First-principles data

Ta₃WC₃ [R3m, rhombohedral], (112̄0) face, film thickness 7.7 Å by HISS -> WF 3.98 eV
Ca₅Ge₃O₁₁ [P1̄, triclinic] by HSE06 -> computed maximum bandgap in the neighbourhood of the Fermi energy 5.192 eV, computed energy gap between occupied and unoccupied states 5.192 eV
PbCdSnTe₃ [Imm2, orthorhombic], (100) face, film thickness 6.6 Å by LDA -> WF 4.64 eV
Ta₆Mo [R3̄m, rhombohedral], substitutional W impurity at the Ta site (W_Ta) (next to 3 Mo and 11 Ta), 1 in every 24 substituted by rev-vdW-DF2 (remark: doubtful: it includes the strain energy of another functional's geometry) -> energy of substitution 0.00 eV
In₂Ga₂STe₅ [Cm, monoclinic] by HSE06 -> computed maximum bandgap in the neighbourhood of the Fermi energy 0.626 eV, computed energy gap between occupied and unoccupied states 0.626 eV
FrCdP [P4/nmm, tetragonal], (101) face, film thickness 8.0 Å by HSE06 -> ionization energy 3.72 eV
CsKNiC₄N₄ [C2/c, monoclinic], neutral missing N atom (v_N) (site 1 of 2), 44-site supercell by r²SCAN -> computed maximum bandgap in the neighbourhood of the Fermi energy 1.730 eV, computed energy gap between occupied and unoccupied states 1.730 eV
TiNiCuAl [Imm2] by HSE06 -> V/N 13.0 Å³/atom
ZrGaAl₂ [I4/mmm, tetragonal], substitutional Zn impurity at the Ga site (Zn_Ga), 1 in every 9 substituted by r²SCAN -> near-Fermi-level density of states (DOS, window half-width ≈ 0.4 eV) 0.327 states/eV per atom
BaSnNb2O8 [P-1], neutral O vacancy (site 1 of 3), 36-atom cell, from the pure elements by PBEsol -> defect formation enthalpy ΔHf 4.09 eV
PbBi2TeSe3 [P2/m] by MACE-MPA-0 (machine-learned potential) (remark: doubtful: it includes the strain energy of another functional's geometry) -> enthalpy of formation -0.43 eV/atom
BaCuO₄ [P1̄, triclinic] by HSE06 -> enthalpy of formation -1.07 eV/atom
TiAlN [I4̄m2, tetragonal], substitutional Cr impurity at the Ti site (Cr_Ti), 1 in every 10 substituted by HSE06 -> near-Fermi-level density of states (DOS, window half-width ≈ 0.4 eV) 0.268 states/eV per atom, DOS spin polarization near EF 6.83 %, net spin magnetic moment per cell 0.725 μ_B, highest spin magnetic moment among all atomic sites 2.804 μ_B
SrZnSn₂ [P2₁/m, monoclinic] by PET-MAD-S 1.6 (machine-learned potential) -> V/N 27.4 Å³/atom
Zr5AgIn4 [P4/mmm], Cd substituting for In (site 1 of 2), 1 in 16 by PBEsol -> near-Fermi-level density of states (DOS, window half-width ≈ 0.4 eV) 0.693 states/eV per atom
Mg₂WPd₉ [P4/mmm, tetragonal], substitutional Al impurity at the Mg site (Al_Mg), 1 in every 8 substituted by PBEsol -> energy of substitution -0.74 eV